Computed values

| Compound | Space group | Case | Functional | Volume [Å³/atom] |
|---|---|---|---|---|
| Co-Ni-Al compound Co3NiAl2 | Cm, #8 | - | PET-OMat-S (machine-learned potential) | 12 |
| PI5 | P4/nmm | at 4 GPa | r2SCAN+D3(BJ) | 33 |
| ZrS2 (zirconium(IV) sulfide) | P63mc, #186 | +1% biaxial strain in the (0001) plane | SCAN+rVV10 | 24 |
| In2O (indium(I) oxide) | R-3m, #166 | - | r2SCAN+D3(BJ) | 20 |